When a dilute Ge solute in Fe2Si3 in P-3m1 is calculated with r2SCAN, the heat of solution of Ge is 0.64 eV, the heat of solution of Ge at saturation is 0.64 eV and the change of volume by one atom of Ge is 2.6 Å³. We ran r2SCAN on Ge at infinite dilution in CsCl-type YRh and found that its heat of solution of Ge is -0.85 eV, its heat of solution of Ge at saturation is 0.95 eV, its change of volume by one atom of Ge is 5.5 Å³ and its binding energy of Ge with a vacancy is 0.22 eV. When Ge at infinite dilution in Fe3Co7 in C2/m, monoclinic is calculated with r2SCAN, the heat of solution of Ge is -0.17 eV, the heat of solution of Ge at saturation is 0.21 eV and the change of volume by one atom of Ge is 2.1 Å³. When Ge at infinite dilution in HfTiC2 in R-3m, rhombohedral is calculated with r2SCAN, the heat of solution of Ge is 2.25 eV, the heat of solution of Ge at saturation is 3.04 eV and the change of volume by one atom of Ge is 12.7 Å³. When Ge at infinite dilution in HfTiN2 in R-3m, rhombohedral is calculated with r2SCAN, the heat of solution of Ge is 3.48 eV, the heat of solution of Ge at saturation is 3.54 eV and the change of volume by one atom of Ge is 14.9 Å³. When Ge at infinite dilution in TiNb5C6 in C2/m, monoclinic is calculated with r2SCAN, the heat of solution of Ge is 3.53 eV, the heat of solution of Ge at saturation is 3.53 eV and the change of volume by one atom of Ge is 1.7 Å³. We ran r2SCAN on Ge at infinite dilution in Hf2Zr2N3 in C2/m, monoclinic and found that its heat of solution of Ge is 1.57 eV, its heat of solution of Ge at saturation is 3.75 eV and its change of volume by one atom of Ge is 15.9 Å³. When Ge at infinite dilution in B20 nickel monosilicide is calculated with r2SCAN, the heat of solution of Ge is 0.57 eV, the heat of solution of Ge at saturation is 0.57 eV and the change of volume by one atom of Ge is 3.2 Å³.